PBE+D3(BJ) run on AgSbBr₄ (P2/m, #10), neutral V_Ag, pure-element reservoirs, 24-atom supercell finished: formation enthalpy = 0.6 eV
DFT-PBEsol run on ruthenium monoaluminide (RuAl) (R-3m, #166), neutral V_Ru, biaxially strained by -1.5% in the (111) plane, supercell of 32 atoms, ruthenium-rich finished: formation enthalpy = 1.6 eV
PBE+D3(BJ) run on TaW₃S₄Se₄ (P3m1, #156), neutral S_W (site 3 of 3), pure-element reservoirs, 36-atom supercell finished: formation enthalpy = 4.7 eV
PBE+D4 run on CsICl2 (R-3m), neutral Cl-on-I antisite, 32-atom cell, from the pure elements (remark: doubtful: it includes the strain energy of another functional's geometry) finished: formation enthalpy = 0.5 eV
DFT-PBEsol run on 4H hexagonal elemental silver, neutral Agᵢ, pure-element reservoirs, 36-atom supercell (remark: doubtful) finished: formation enthalpy = 4.0 eV
rev-vdW-DF2 run on Mo₄S₃Se₂Te₃ (Cm, #8), neutral V_Mo (next to 1 S, 2 Se and 3 Te), pure-element reservoirs, 24-atom supercell finished: formation enthalpy = 3.5 eV
DFT (LDA) run on sodium zinc arsenide (NaZnAs) (P4/nmm, #129), neutral As_Zn, in-plane strain: +2.25% biaxial, plane: (001), cell size: 24 atoms, μi = μi(pure element) (remark: doubtful: it includes the strain energy of another functional's geometry) finished: formation enthalpy = 1.6 eV
PBE+D3(BJ) run on TaMoS4 (P-6m2), neutral S-on-Mo antisite, 24-atom cell, from the pure elements finished: formation enthalpy = 5.4 eV
PBE+D3(BJ) run on W₄S₃Se₅ (P3m1, #156), neutral Se_W (site 3 of 4), pure-element reservoirs, 36-atom supercell finished: formation enthalpy = 4.9 eV
DFT-PBEsol run on lithium magnesium vanadium oxide (LiMgVO₄) (Cmcm, #63), neutral Mg_V, pure-element reservoirs, 28-atom supercell finished: formation enthalpy = 8.5 eV
DFT-PBEsol run on tantalum niobium carbide (TaNbC₂) (R-3m, #166), neutral Cᵢ, pure-element reservoirs, 28-atom supercell finished: formation enthalpy = 5.0 eV
DFT-PBE run on Si₂GeSn (Pmm2, #25), neutral V_Ge, pure-element reservoirs, 32-atom supercell (remark: doubtful: it includes the strain energy of another functional's geometry) finished: formation enthalpy = 1.7 eV
DFT (LDA) run on SnSi5C4Ge2 (P1), neutral Si vacancy (site 2 of 5), 24-atom cell, from the pure elements finished: formation enthalpy = -0.2 eV
r2SCAN+rVV10 run on Mo₂SSe₃ (P3m1, #156), neutral V_Se (site 3 of 3), pure-element reservoirs, 24-atom supercell (remark: doubtful: it includes the strain energy of another functional's geometry) finished: formation enthalpy = 3.0 eV
DFT-PBE run on chromium monosilicide (CrSi) (P2₁3, #198), neutral Hᵢ, supercell of 32 atoms, under silicon-rich conditions (remark: doubtful: it includes the strain energy of another functional's geometry) finished: formation enthalpy = 0.1 eV
DFT-PBE run on indium gallium oxide (InGa₃O₆) (R3, #146), neutral V_O (site 2 of 2), pure-element reservoirs, 40-atom supercell finished: formation enthalpy = 3.7 eV
DFT-PBEsol run on titanium palladium silicide (TiPdSi₂) (Pmn2₁, #31), neutral V_Ti, pure-element reservoirs, 32-atom supercell finished: formation enthalpy = 1.9 eV
DFT-PBEsol run on LiGaSSe (P3m1, #156), neutral V_S, pure-element reservoirs, 36-atom supercell (remark: doubtful: it includes the strain energy of another functional's geometry) finished: formation enthalpy = 2.3 eV
PET-OMat-S+D3(BJ) (machine-learned potential) run on SnSiC₂ (P3m1, #156), neutral V_C (site 1 of 6), pure-element reservoirs, 36-atom supercell finished: formation enthalpy = 0.6 eV
DFT-PBEsol run on SnGeSi₁₄ (P-42m, #111), neutral V_Si (site 1 of 5), pure-element reservoirs, 32-atom supercell finished: formation enthalpy = 3.0 eV
PET-MAD-S 1.6 (machine-learned potential) run on W₄Se₅Te₃ (P1, #1), neutral V_Se (site 3 of 5), pure-element reservoirs, 24-atom supercell (remark: doubtful: it includes the strain energy of another functional's geometry) finished: formation enthalpy = 3.5 eV
DFT-PBEsol run on magnesium tin nitride (MgSnN₂) (P-6m2, #187), neutral Liᵢ, pure-element reservoirs, 32-atom supercell finished: formation enthalpy = -0.2 eV
DFT (LDA) run on Ge5Si7 (P3m1), neutral Ge vacancy (site 1 of 5), 36-atom cell, Si-rich (remark: doubtful: it includes the strain energy of another functional's geometry) finished: formation enthalpy = 2.6 eV
SCAN run on SnGe6C (P3m1), neutral Ge vacancy (site 6 of 6), 32-atom cell, from the pure elements (remark: doubtful: it includes the strain energy of another functional's geometry) finished: formation enthalpy = 2.1 eV